compound, space group, system, functional, remark, E_f [eV]
Sn3Ge3STe5, P1, "neutral Ge vacancy (next to 2 S and 4 Te), 24-atom cell, from the pure elements", DFT-r2SCAN, doubtful: it includes the strain energy of another functional's geometry, -0.24